1. orthorhombic C5H3N3 (P212121): r2SCAN+rVV10 electron density of states mass 11 m_e, effective density of conduction states at 300 K 8.9e+20 per cm³, distance to the next conduction band 0.00 eV, hole mass 16 m_e, hole density of states mass 9.9 m_e, effective density of valence states at 300 K 7.8e+20 per cm³